Simulation summary

monoclinic HfO2 (P21/c), Ir on Hf's site, net spin 1 μB at charge -2 and 0 μB at charge -3
functional: DD-r2SCAN
remark: one charge is never the lowest (negative U); such values missed their lab check
relaxation energy in charge state -2, from the equilibrium geometry of charge state -3: 0.96 eV
Huang-Rhys parameter for charge state -2, from the relaxed geometry of charge state -3: 33
effective phonon frequency ħΩ for charge state -2 in the -2/-3 configuration coordinate diagram: 22 meV
relaxation energy in charge state -3, from the equilibrium geometry of charge state -2: 1.10 eV
Huang-Rhys parameter for charge state -3, from the relaxed geometry of charge state -2: 34
effective phonon frequency ħΩ for charge state -3 in the -2/-3 configuration coordinate diagram: 27 meV